B3LYP-D4/C-PCM with no outer waters gives Ru(CH3N5)2(OH)2(H2O)2⁺ (aq) (octahedral, doublet, ligand bound by 2 ring N, protonated at ring N ×2; ligand, in any protonation state: 5-aminotetrazolate) a Ru–N(ring) distance of 2.075 angstrom, a bond distance between ruthenium and the hydroxyl oxygen of 1.958 angstrom and a Ru–O(water) bond distance of 2.149 angstrom.
B3LYP-D4/C-PCM with no outer waters gives Ru(C6H5N3)(OH)(H2O)4²⁺ (aq) (octahedral, doublet, ligand bound by 1 ring N, protonated at ring N; ligand, in any protonation state: benzotriazole) a Ru–N(ring) distance of 2.027 angstrom, a bond distance between ruthenium and the hydroxyl oxygen of 1.914 angstrom, a shortest ruthenium–water bond length of 2.063 angstrom and a maximum Ru–O(water) bond length of 2.141 angstrom.